First-principles data

1. 4H-silicon carbide, nickel dopant on a silicon site, 4H structure, defect on Si_h with net charge -2 and 2 unpaired electrons, carrier scattering not included, 1e20 defects per cm³, mean over crystal directions: r²SCAN + T-matrix and Boltzmann transport (remark: this method missed its lab check on dopants that give free carriers; leaves out scattering by the defect's spin or reorientation) lattice thermal conductivity κ$_{L}$ at room temperature in the mass-only approximation for defect scattering 271 W/m-K
2. α-Ga2O3 (R-3c), Cl on O's site, charge +1, no free-carrier scattering, averaged over directions: HSE06 (partly with r²SCAN force constants) + T-matrix and Boltzmann transport (remark: the same calculation in r2SCAN missed its lab check on dopants that give free carriers; the defect's scattering is probably a little low) lattice thermal conductivity at room temperature for a defect concentration of 1 × 10¹⁷ cm⁻³ 14.7 W/m-K, phononic thermal conductivity at room temperature with 1 × 10¹⁸ defects per cubic centimeter 14.7 W/m-K, κ$_{L}$ at room temperature with 1 × 10¹⁹ defects/cm³ 14.5 W/m-K, k$_{ph}$ (300 K, defect conc. 1e20 cm⁻³) 13.3 W/m-K, phonon heat conductivity for 1 × 10²¹ defects per cubic centimeter at room temperature 8.82 W/m-K
3. diamond cubic Si (Fd-3m), Ba on Si's site, charge +1, 1 unpaired electron, Ba relaxed off the site, no free-carrier scattering: HSE06 (partly with r²SCAN force constants) + T-matrix and Boltzmann transport (remark: the same calculation in r2SCAN missed its lab check on dopants that give free carriers; leaves out scattering by the defect's spin or reorientation; from a small supercell, whose images affect the defect strongly; rough, as an atom is too loosely held to be harmonic) lattice thermal conductivity at room temperature for a defect concentration of 1 × 10¹⁷ cm⁻³ 170 W/m-K, phononic thermal conductivity at room temperature with 1 × 10¹⁸ defects per cubic centimeter 153 W/m-K, κ$_{L}$ at room temperature with 1 × 10¹⁹ defects/cm³ 105 W/m-K, k$_{ph}$ (300 K, defect conc. 1e20 cm⁻³) 37.2 W/m-K
4. wurtzite ZnO (P63mc), N on O's site, neutral, 1 unpaired electron, 1e20 defects/cm³: PBEsol (partly with r²SCAN force constants) + T-matrix and Boltzmann transport (remark: the same calculation in r2SCAN missed its lab check; leaves out scattering by the defect's spin or reorientation; the change in the bonds probably reaches beyond the atoms calculated; sensitive to a small gap between the defect's levels) phonon thermal conductivity normal to the c-axis at room temperature 40.1 W/m-K, phonon thermal conductivity parallel to the c-axis at room temperature 44.4 W/m-K
5. cubic diamond (carbon), iridium at a substitutional site, q = -1, without phonon-carrier scattering: r²SCAN + T-matrix and Boltzmann transport (remark: this method missed its lab check on dopants that give free carriers) lattice thermal conductivity at room temperature for a defect concentration of 1 × 10¹⁷ cm⁻³ 2300 W/m-K, phononic thermal conductivity at room temperature with 1 × 10¹⁸ defects per cubic centimeter 2080 W/m-K, κ$_{L}$ at room temperature with 1 × 10¹⁹ defects/cm³ 1250 W/m-K, k$_{ph}$ (300 K, defect conc. 1e20 cm⁻³) 344 W/m-K
6. β-silicon nitride, selenium dopant on a nitrogen site, 1 × 10²⁰ cm⁻³ defects of charge -1 at the N(2c) site on the C$_{3}$ axis, excluding scattering by free carriers: HSE06 (partly with r²SCAN force constants) + T-matrix and Boltzmann transport (remark: the same calculation in r2SCAN missed its lab check on dopants that give free carriers; the defect's scattering is probably a little low; may not be converged in the phonon mesh; this method makes the pure crystal's conductivity far too high) phonon thermal conductivity normal to the c-axis at room temperature 58.2 W/m-K, phonon thermal conductivity parallel to the c-axis at room temperature 104 W/m-K
7. zinc-blende ZnSe (F-43m), Al on Zn's site, charge +1, no free-carrier scattering, 1e20 defects/cm³: HSE06 (partly with r²SCAN force constants) + T-matrix and Boltzmann transport (remark: the same calculation in r2SCAN missed its lab check on dopants that give free carriers) lattice thermal conductivity κ$_{L}$ at room temperature in the mass-only approximation for defect scattering 16.3 W/m-K
8. zinc-blende aluminum phosphide (F$\bar{4}$3m), iron dopant on an aluminum site, defect conc. 1E20/cm³, zero charge, 5 unpaired e⁻: HSE06 (partly with r²SCAN force constants) + T-matrix and Boltzmann transport (remark: the same calculation in r2SCAN missed its lab check; leaves out scattering by the defect's spin or reorientation) lattice thermal conductivity κ$_{L}$ at room temperature in the mass-only approximation for defect scattering 75.5 W/m-K, lattice thermal conductivity at room temperature with defect scattering from force-constant changes only 85.5 W/m-K
9. alpha-alumina, cobalt interstitial, q = +1, S = 2/2, n$_{def}$ = 1×10²⁰ cm⁻³, without phonon–carrier scattering, orientational average: r²SCAN + T-matrix and Boltzmann transport (remark: this method missed its lab check on dopants that give free carriers; the defect's scattering is probably a little low; leaves out scattering by the defect's spin or reorientation) lattice thermal conductivity κ$_{L}$ at room temperature with the defect modeled as a massless force-constant perturbation 32.6 W/m-K
10. rutile tin dioxide, nickel interstitial, orientation-averaged, defect charge +2, spin moment 2 μ$_{B}$, neglecting scattering by free electrons and holes: HSE06 (partly with r²SCAN force constants) + T-matrix and Boltzmann transport (remark: the same calculation in r2SCAN missed its lab check on dopants that give free carriers; the defect's scattering is probably a little low; leaves out scattering by the defect's spin or reorientation) lattice thermal conductivity at room temperature for a defect concentration of 1 × 10¹⁷ cm⁻³ 47.7 W/m-K, phononic thermal conductivity at room temperature with 1 × 10¹⁸ defects per cubic centimeter 47.4 W/m-K, κ$_{L}$ at room temperature with 1 × 10¹⁹ defects/cm³ 45.2 W/m-K, k$_{ph}$ (300 K, defect conc. 1e20 cm⁻³) 33.2 W/m-K, phonon heat conductivity for 1 × 10²¹ defects per cubic centimeter at room temperature 15.1 W/m-K
11. ZnInGaO4 (R3m), Na on In's site, ordered model, neutral, averaged over directions: r²SCAN + T-matrix and Boltzmann transport (remark: this method missed its lab check; the real, disordered material conducts heat much less well) lattice thermal conductivity at room temperature for a defect concentration of 1 × 10¹⁷ cm⁻³ 24.0 W/m-K, phononic thermal conductivity at room temperature with 1 × 10¹⁸ defects per cubic centimeter 23.8 W/m-K, κ$_{L}$ at room temperature with 1 × 10¹⁹ defects/cm³ 22.4 W/m-K, k$_{ph}$ (300 K, defect conc. 1e20 cm⁻³) 16.0 W/m-K, phonon heat conductivity for 1 × 10²¹ defects per cubic centimeter at room temperature 7.34 W/m-K
12. aluminum nitride, iron interstitial, q = +3, S = 1/2, no electron-phonon scattering, defect density 1e20 cm⁻³, orientational average: PBEsol (partly with r²SCAN force constants) + T-matrix and Boltzmann transport (remark: the same calculation in r2SCAN missed its lab check on dopants that give free carriers; the defect's scattering is probably a little low; leaves out scattering by the defect's spin or reorientation) lattice contribution to thermal conductivity at room temperature including boundary scattering with L$_{b}$ = 20 nm 24.6 W/m-K, lattice contribution to thermal conductivity at room temperature including boundary scattering with L$_{b}$ = 100 nm 48.0 W/m-K, lattice contribution to thermal conductivity at room temperature including boundary scattering with L$_{b}$ = 1000 nm 83.6 W/m-K
13. aluminum antimonide, zirconium dopant on an aluminum site, q = +1, defect density 1×10²⁰ cm⁻³, without phonon-carrier scattering: PBEsol (partly with r²SCAN force constants) + T-matrix and Boltzmann transport (remark: the same calculation in r2SCAN missed its lab check on dopants that give free carriers; the defect's scattering is probably a little low) lattice thermal conductivity at room temperature with defect scattering from force-constant changes only 17.0 W/m-K
14. indium phosphide, potassium dopant on an indium site, charge state -2, off-center K, free-carrier scattering neglected: PBEsol (partly with r²SCAN force constants) + T-matrix and Boltzmann transport (remark: the same calculation in r2SCAN missed its lab check on dopants that give free carriers; the defect's scattering is probably a little low) lattice thermal conductivity at room temperature for a defect concentration of 1 × 10¹⁷ cm⁻³ 50.2 W/m-K, phononic thermal conductivity at room temperature with 1 × 10¹⁸ defects per cubic centimeter 44.1 W/m-K, κ$_{L}$ at room temperature with 1 × 10¹⁹ defects/cm³ 28.1 W/m-K, k$_{ph}$ (300 K, defect conc. 1e20 cm⁻³) 13.0 W/m-K, phonon heat conductivity for 1 × 10²¹ defects per cubic centimeter at room temperature 4.89 W/m-K
15. zinc-blende GeSi (F$\bar{4}$3m), carbon interstitial, ordered configuration, +1 charge state, spin moment 1 μ$_{B}$, carrier scattering excluded, defect density 1e20 cm⁻³: HSE06 (partly with r²SCAN force constants) + T-matrix and Boltzmann transport (remark: the same calculation in r2SCAN missed its lab check on dopants that give free carriers; leaves out scattering by the defect's spin or reorientation; from a small supercell, whose images affect the defect strongly; the real, disordered material conducts heat much less well) lattice contribution to thermal conductivity at room temperature including boundary scattering with L$_{b}$ = 20 nm 7.96 W/m-K, lattice contribution to thermal conductivity at room temperature including boundary scattering with L$_{b}$ = 100 nm 15.8 W/m-K, lattice contribution to thermal conductivity at room temperature including boundary scattering with L$_{b}$ = 1000 nm 26.4 W/m-K